Computed values

formula, space group, system, functional, remark, surface formation energy [J/m2]
Na2Ba4Ca3MgB6N12, C2/m, (111) face, r²SCAN, may be polar, 1.05